First-principles data

CO-covered Si/Ti-terminated Ti5Si3(0001), supercell area of 1.44 nm² by rev-vdW-DF2 => work function Φ at 2.8 nm⁻² 5.01 eV, work function Φ at 4.2 nm⁻² 5.26 eV
clean Ir(111), F atom (bonded to Ir of the surface; one of 3 alike) of reacted ClF3 (split into Cl (on Ir) and 3 × F (on Ir)), surface concentration Γ = 0.98 nm⁻² by PBEsol ΔSCF on r2SCAN+rVV10 geometries (remark: not checked against measurements; other products may be lower) => ΔE_B(F 1s) + Φ(adsorbate-free surface), relative to the average over 3 F bonded to Cl in gaseous ClF3 -5.54 eV
As1 Ga1 (space group F-43m, #216), cleavage through a sheet of interstitial H in the (110) plane, hydrogen sheet of 4.4 atoms per nm², i.e. 1 per primitive 1×1 cell, uncharged cell, split between atomic planes separated by 2.00 Å, each half ending in gallium and arsenic by HSE06 on r2SCAN geometries (remark: not checked against measurements; the guests' form in the crystal is probably only metastable) => relaxed ΔW_sep per H atom (bulk-to-surface E_seg, negative if embrittling) -1.28 eV, relative change in relaxed work of separation with respect to the pure crystal -67.5 %, energy per unit cross-sectional area to cleave into two relaxed surfaces 0.436 J/m^2
amorphous InGaZnO4 with 6.9 OH groups/nm², Zr atom (in C7H11NZr; bonded to N and 5 C, and to 3 O of the surface) of the adsorbed product of the step O-H* + O-Zr(C5H5)(NMe2)2* → (O)2Zr(C5H5)(NMe2)* + HNMe2 (earlier: ZrCp(NMe2)3 binds at O-H and loses NMe2 as HNMe2), surface concentration Γ = 0.86 nm⁻² by PBEsol ΔSCF on r2SCAN+rVV10 geometries (remark: its lab check passed, but had no case like this; one small patch, and a learned potential made the glass; the surface is metastable, as it has a lower form; its calibration, in a metal, may not carry over; the product may have lower forms; less sure for a transition metal in a compound) => E_B(Zr 3d5/2) (adsorbate-free surface E_vac = 0, calibrated to one experimental line) 185.90 eV
diamond cubic Si, Ge_Si–Pt_Si pair, overall spin moment 0 μB when the defect charge is 0, 1 μB when it is -1 by HISS (remark: the spin is unsure; the pair isn't bound at some charges; the carrier changes its orbital on the way; from an extrapolated curve; such barriers missed their lab check, and real ones can be far lower) => classical electron capture barrier at charge 0 from the configuration coordinate diagram 0.07 eV
Al1 Ni1 (space group Pm-3m, #221), randomly placed Mg atoms on Al sites, concentration 24% on the aluminum sublattice, 11.8 per 100 sites overall by GGA-PBEsol => density 5.84 g/cm3, volume dilatation referred to a perfect lattice of as many sites (uncertain by no less than 0.5 percentage points) 3.7 %
tungsten in place of an zirconium atom in amorphous Zr41Si11N48, arithmetic mean over sites by RPBE on r2SCAN geometries (remark: not checked against measurements; a learned potential made the glass; sites were chosen for an easy hop of the host's atom) => impurity–vacancy binding energy with a neighboring V_Zr (positive values mean attraction) 0.17 eV, ΔQ relative to Zr self-diffusion (ΔE_m − E_b, vacancy mechanism, E_b > 0 for attraction) -0.24 eV
amorphous ternary oxide containing gallium and zinc in a mole ratio of 1 to 2, O atom (bonded to 1 Ga and 2 Zn; 2.99 Å from the defect) at interstitial H (charge -1; as H on metal; nearest metals Ga at 1.6 Å, Ga at 2.4 Å, Zn at 3.0 Å, Zn at 3.2 Å and Zn at 3.3 Å) by HSE06 on r2SCAN geometries (remark: such values missed their lab check; a learned potential made the glass; usually not the lowest form at this charge; includes a lasting rearrangement of the glass) => electric quadrupole coupling constant C_Q of the O-17 nucleus 5.21 MHz
amorphous-phase TiSi2O6, one He atom, most stable location in one simulation box, center-to-nearest-atom distance in undisturbed glass: 2.87 Å, shortest contact: He···O 3.11 Å by r2SCAN+rVV10 (remark: not checked against measurements; a learned potential made the glass; bonds of the glass change; counted from a lower form of the glass) => incorporation energy relative to the isolated gas species (negative if bound) -0.05 eV, change in zero-point energy on dissolution 0.01 eV
amorphous ternary oxide containing indium and zinc in a mole ratio of 1 to 1, In atom (bonded to 6 O; to 5 O without the defect; 3.76 Å from the defect) at an O vacancy holding one H (charge -1; as H on metal; the missing O was bonded to 3 In; nearest metals In at 2.1 Å, In at 2.2 Å, In at 2.3 Å, Zn at 3.1 Å and Zn at 3.2 Å) by r²SCAN (remark: not checked against measurements; a learned potential made the glass; it may ionize in a larger cell; metals trap two of the electrons, and in HSE06 such forms are almost never as stable as charge +1; without the cell's charged background, about 0.2 eV higher per unit of positive charge; with the core hole its sign may differ) => initial-state contribution to the In 1s binding energy shift from the average over In atoms in the defect-free film 0.10 eV, initial-state chemical shift of the In 1s XPS binding energy from the same atom's defect-free value -0.21 eV
amorphous In-Zn oxide (In:Zn = 5:1), Zn atom (bonded to 5 O; 3.77 Å from the defect) at an O vacancy (charge 0; the missing O was bonded to 3 In; nearest metals In at 1.8 Å, In at 1.9 Å, In at 2.2 Å, Zn at 3.4 Å and Zn at 3.5 Å) by r²SCAN (remark: such values missed their lab check; a learned potential made the glass; it may ionize in a larger cell; includes a lasting rearrangement of the glass) => ⁶⁷Zn quadrupole coupling C_Q (eQV_zz/h) -20.7 MHz, asymmetry parameter η of the electric field gradient tensor 0.35
amorphous HfO2 with 6.7 OH groups/nm², C atom (in C2H6ClSi; bonded to 3 H and Si; one of 2 alike) of reacted SiMe2Cl2 (split into C2H6ClSi (on O) and Cl (on Hf)), surface concentration Γ = 0.84 nm⁻² by r2SCAN ΔSCF on r2SCAN+rVV10 geometries (remark: its lab check passed, but had no case like this; one small patch, and a learned potential made the glass; other products may be lower) => E_B(C 1s) (adsorbate-free surface E_vac = 0, calibrated to one experimental line) 288.80 eV
bare TiN (100) substrate, surface Ti atom (bonded to 5 N, and to C of the adsorbate; 0.2 Å above the adsorbate-free surface's top heavy atom) beside the adsorbed product of the step InMe3 → InMe2* + Me*, surface concentration Γ = 0.86 nm⁻² by RPBE ΔSCF on r2SCAN+rVV10 geometries (remark: its lab check passed, but had no case like this; its calibration, in a metal, may not carry over; the product may have lower forms) => Ti 2p3/2 binding energy (referenced to the Fermi level, calibrated to one measured line) 455.07 eV
SiH2I2(ads) → SiHI2(ads) + H(ads) on Si-terminated Mo5Si3(110) by harmonic transition-state theory on r2SCAN+rVV10//rev-vdW-DF2 (remark: the same calculation in rev-vdW-DF2 missed its lab check on barriers; it probably has a faster way to split; further bonds break past the saddle) => log10 of the rate constant of the forward reaction in s⁻¹ at 200 °C 3.9, log10 of the rate constant of the forward reaction in s⁻¹ at 300 °C 5.6, log10 of the rate constant of the forward reaction in s⁻¹ at 400 °C 6.7, 300 °C reverse rate constant per site at unit coverages, log10(k/s⁻¹) 1.1, log10 of the reactive sticking coefficient at 300 °C 0.0
monoclinic ZrO2, Ca_Zr–N_O pair, lowest formation energy configuration for each q by HSE (remark: not checked against measurements) => (2+/+) defect level above the top of the valence band 1.90 eV, pressure coefficient of the (+2/+1) charge transition level with respect to the valence band edge -15 meV/GPa, d(E_C − E_T)/dp, +2/+1 level 11 meV/GPa
amorphous ternary oxide containing indium and gallium in a mole ratio of 1 to 1, O atom (neighbours Ga at 1.94 Å (which has 4 O), Ga at 1.97 Å (5 O), In at 2.04 Å (4 O)), defect-free quenched configuration #7, spectral broadening 1 eV, measured ZnO peak used as the energy calibration standard by r2SCAN with half a core hole (remark: not checked against measurements; a learned potential made the glass) => absolute height of the 1st of 3 peaks in the oxygen K-edge absorption spectrum 0.54 Mb, maximum cross-section σ_max of O K-edge absorption peak 2 of 3 0.99 Mb, absolute height of the 3rd of 3 oxygen K-edge absorption peaks 0.99 Mb